Formula	Space group	System	Theory	Remark	Result
H-H bond scission in adsorbed H2 to give 2 H* on Ir(211) precovered by 9.1 O nm⁻²	-	lateral cell area: 1.09 nm²	harmonic transition-state theory on optB88-vdW//rev-vdW-DF2	the same calculation in rev-vdW-DF2 missed its lab check on clean surfaces' barriers; the layer rearranges into a lower form than its reference; the layer has a lower arrangement that the search missed; the search may have missed a lower arrangement of the layer; the saddle is mainly another motion than the bond's breaking	log10 of the backward rate constant in s⁻¹ (300 °C, per site at unit coverages) 8.8
Si(111):H (1 H per top Si) after H → I exchange at 0.9 sites/nm²	-	recoil ejection of SiI from the surface, recoil group: whole SiI, direction: outward normal, Si-Si bonds to surface: 3, depth of group's Si below highest atom: 2.49 Å, cell: 1.15 nm², temperature: 0 K	r2SCAN	Bader's method divides the host's own bonds unreliably	Bader charge of the kicked Si (before the kick) 0.22 e; mean Bader charge of the Si bonded to it (before the kick) 0.00 e
bilayer of GaSe-type GaInSe2 (Se-Ga-In-Se from the bottom) in AbbA AccA stacking	-	sites labeled bottom to top, uppercase for anions and lowercase for cations	r2SCAN+rVV10	not checked against measurements	energy relative to AbbA BaaB stacking 73.90 meV per unit cell; interlayer spacing between the facing atomic planes 3.902 Å; electrostatic potential step (vacuum above minus below) -460.0 mV
Co (cobalt metal)	P63/mmc, hexagonal	B atoms randomly occupying interstitial sites, 12.0 for every 100 sites of the host lattice, starting from ferromagnetic order	PBEsol	from only two cells; many defects may have changed form on relaxing; a cell changed shape, which a film might not allow	density 8.97 g/cm³; volume change from the perfect crystal with as many sites (uncertain by 0.5 points or more) 7.9 %
ZrSi2	Cmcm	K migration by the vacancy mechanism, on Si's site, paired with a vacancy of Si, axes c < a < b	RPBE on r2SCAN geometries	not checked against measurements	solute-vacancy binding energy (positive if they attract) 0.98 eV
TMS-functionalized α-cristobalite SiO2(101) with 2.4 O-TMS and 2.4 OH per nm²	-	O atom (in a molecule with no bond to the surface; bonded to H and S; donating an H bond to O) of intact adsorbed MeSO3H, areal coverage of 0.61 per square nanometer	r2SCAN ΔSCF on r2SCAN+rVV10 geometries	its lab check passed, but had no case like this; one of several forms of this termination	core-level O 1s binding energy (from the vacuum level of the adsorbate-free surface, calibrated to one measured line) 538.50 eV; core-level O 1s binding-energy shift (relative to the substrate's own line) 1.23 eV; initial-state part of the O 1s shift (relative to the substrate's own line) 1.15 eV; final-state (screening) part of the O 1s shift (relative to the substrate's own line) 0.08 eV
vacuum-separated Hf0.5Zr0.5O2 (100) slab containing 6 cation planes and constructed from the antipolar orthorhombic structure (space group Pbca)	-	bare slab with cations ordered in alternating Hf and Zr planes, Miller indices for a 10.0 × 5.2 × 5.1 Å cell	LDA on r2SCAN+rVV10 geometries	not checked against measurements; it may have no barrier to the lower form; only metastable	surface energy (mean of both faces) 2.1 J/m2; energy relative to the bulk monoclinic (P21/c) phase 592.8 meV per cation; magnitude of the difference between its faces' vacuum levels 0.00 eV
reaction Ru(C2H5)Cp(CO)2* → RuCp(CO)2* + C2H5* on Ru(0001) precovered with 5.0 O per nm²	-	lateral cell area: 1.59 nm²	rev-vdW-DF2	this method missed its lab check on clean surfaces' barriers; the barrier may be too high, as the path starts above the reactants' lowest state	activation barrier from the adsorbed reactant 0.77 eV
HfO2/Si(001) interface	-	O atom (bonded to 1 Si at 1.63 Å and 1 Hf at 2.08 Å with an angle of 131°; 2.0 Å from the defect's centre; 0.9 Å into the amorphous HfO2 from the interface) at a Si vacancy (charge 0; 0.4 Å into the Si from the interface) in a stack	HSE06 ΔSCF	atoms' shifts narrowly missed their lab check; one small model of the interface	core-level O 1s binding-energy shift (relative to the mean line inside the amorphous HfO2 without the defect) -0.27 eV
tetragonal strontium titanium oxide	-	substitutional chromium on the titanium site, charge 0, spin 1, about C1 symmetry, nucleus: O with 1 Ti at 1.89 Å, 1 Cr at 2.01 Å and 2 Sr at 2.65 to 2.67 Å, 2.01 Å from the atom with the most spin	HSE06	some of the distortion may be the host's own	principal ¹⁷O hyperfine value (smallest in size) -1.21 MHz; principal ¹⁷O hyperfine value (middle in size) 3.00 MHz; principal ¹⁷O hyperfine value (largest in size) 3.69 MHz; core-polarization part of the isotropic ¹⁷O hyperfine coupling -0.54 MHz
zinc blende GaN with Zn on 6.25% of the cation sites and W on 2.08% of the cation sites	-	stress-free, one quasi-random Ga44Zn3WN48 cell	r2SCAN+rVV10	not checked against measurements	energy relative to the wurtzite phase 2.8 meV per formula unit
perovskite (BaTiO3)_8 containing 4 substitutional Pb at Ba positions	-	one special quasirandom structure, stress-free, space group P42mc	r2SCAN+rVV10	not checked against measurements	share of O in the valence band edge 0.66; share of Pb in the valence band edge 0.32; share of Ti in the conduction band edge 0.97
MgF2(110)	-	ligand transfer F* + SiHCl(CH3)2 → Cl* + SiHF(CH3)2, which hands Cl to a top Mg atom (originally bonded to 5 F), A = 1.58 nm² per surface cell	rev-vdW-DF2//r2SCAN+rVV10	not checked against measurements	energy of the most strongly bound state found (relative to the separated reactants) -1.06 eV
HfO2	Pca21	Ta on Hf's site next to Zr on Hf's site, charge -1, spin 1, about C1 symmetry, nucleus: Hf with 7 O at 2.05 to 2.22 Å, 3.46 Å from the atom with the most spin	HSE06	hardly checked against measurements for such a metal; the electron may be partly the host's own; the isotropic part lacks core polarization	isotropic ¹⁷⁷Hf hyperfine coupling a 9.26 MHz; axial ¹⁷⁷Hf hyperfine coupling b (A∥ = a + 2b) -0.29 MHz
bare Si0.5Ge0.5(100) in the p(2×2) buckled-dimer reconstruction	-	surface Ge atom (bonded to Si and 2 Ge, and to Mo of the adsorbate; 0.5 Å below the adsorbate-free surface's top heavy atom) beside intact adsorbed MoO2Cl2, areal coverage of 0.82 per square nanometer	r2SCAN+rVV10	one random arrangement of the alloy; at best metastable, as a reacted form is lower	bond length Ge-Si 2.40 Å; shortest bond length Ge-Ge 2.46 Å; longest bond length Ge-Ge 2.48 Å; bond length Ge-Mo (to the adsorbate) 2.73 Å
amorphous indium gallium oxide with an atomic In:Ga ratio of 2:1	-	O atom (bonded to 3 In and 1 Ga; 3.82 Å from the defect) at an O vacancy (charge 0; the missing O was bonded to 1 In and 2 Ga; nearest metals Ga at 1.7 Å, Ga at 2.0 Å, In at 2.4 Å, In at 2.9 Å and Ga at 3.7 Å)	LAK on r2SCAN geometries	such values missed their lab check; a learned potential made the glass; it may ionize in a larger cell	quadrupole coupling C_Q of ¹⁷O 2.33 MHz
additional H atom in a-Ti47N33O20	-	averaged over structural models	r2SCAN	not checked against measurements; a learned potential made the glass	zero-point correction to the solution energy at the most stable site (from H2 gas) 0.08 eV; zero-point correction to the activation energy of permeation (from H2 gas) 0.02 eV; zero-point correction to the activation energy of diffusion -0.06 eV
a-InGaZnO4 (6.9 OH/nm²)	-	band of the Zn-O stretch of O bonded to Al and two Zn (2 modes per cell) at the reacting site after the step O-H* + O-AlCl2* → (O)2AlCl* + HCl (earlier: AlCl3 monomer binds at O-H and loses Cl as HCl), A_cell = 1.2 nm²	PBEsol	not checked against measurements; one small patch, and a learned potential made the glass; other bonds also changed, which the equation doesn't show; the product may have lower forms; rough, from few k-points	infrared intensity (per cell, summed over both in-plane directions) 470 km/mol
amorphous gallium zinc oxide with an atomic Ga:Zn ratio of 5:1	-	O atom (neighbours Ga at 1.81 Å (which has 3 O), Ga at 1.82 Å (4 O), Zn at 2.05 Å (5 O); 3.06 Å from the defect) at an O vacancy holding one H (charge 0; as H on metal; the missing O was bonded to 2 Ga and 1 Zn; nearest metals Ga at 1.6 Å, Ga at 1.9 Å, Zn at 2.3 Å, Ga at 3.0 Å and Ga at 3.3 Å)	HSE06 on r2SCAN geometries	a learned potential made the glass; this form is never the stable one in HSE06	net s spin on the atom (in its PAW sphere) 0.003 electrons; net p spin on the atom (in its PAW sphere) 0.055 electrons
wurtzite aluminium nitride	P63mc, hexagonal	substitutional technetium on the aluminum site, charge +1, spin 1/2, about Cs symmetry, nucleus: Al with 4 N at 1.86 to 1.95 Å, 2.93 Å from the atom with the most spin	DD-PBE0 on HSE06 geometries	the isotropic part lacks core polarization	isotropic ²⁷Al hyperfine coupling a 29.6 MHz; axial ²⁷Al hyperfine coupling b (A∥ = a + 2b) 2.32 MHz
theta-aluminium oxide	-	oxygen vacancy, at the O site with 3 Al neighbors (average distance 1.83 Å), spin moment 1 μB in the +1 charge state and 0 μB in the 0 charge state, with the 0 charge state in a metastable structure	HSE06	one charge is never the lowest (negative U); such energies were too low in their lab check	vertical emission energy if radiative (electron capture at charge +1) 1.70 eV; vertical photoionization energy (electron release from charge 0) 4.88 eV; vertical emission energy if radiative (hole capture at charge 0) 1.70 eV; vertical photoionization energy (hole release from charge +1) 4.88 eV
the aqueous cleavage of the Si-N bond of Si(NH2)2(OH)-N(SiH3)2 (a cluster model of silicon nitride) by F⁻ with NH4⁺	-	3 further explicit waters, etchant at 1 mol/L, its parts already together, associative path	LC-ωPBE-D3(BJ)/SMD//B3LYP-D4	this method missed its lab check; the change with temperature is unreliable; probably overstates the barrier, as another protonated group would leave first; ωB97M-V's Si-N barriers are far below those from measured etch rates	log10 of the Eyring rate per bond in s⁻¹ (80 °C, 1 mol/L of preassociated etchant) 2.4
amorphous In-Ga-Zn-O (In:Ga:Zn = 1:1:2)	-	Zn atom (bonded to 4 O at 1.92 to 2.05 Å), no defects, quench #8	r2SCAN with semicore states	such values missed their lab check; a learned potential made the glass	quadrupole coupling C_Q of ⁶⁷Zn -24.8 MHz
amorphous In-Ga-Zn oxide (In:Ga:Zn = 3:2:1)	-	defect-free, quenched sample 6	LAK ΔSCF on r2SCAN geometries	such values missed their lab check; a learned potential made the glass	change in the mean binding-energy difference O 1s less In 3d (relative to crystalline In2O3) 0.08 eV; change in the mean binding-energy difference O 1s less Ga 2p (relative to crystalline β-Ga2O3) -0.39 eV; change in the mean binding-energy difference O 1s less Zn 2p (relative to crystalline ZnO) -0.41 eV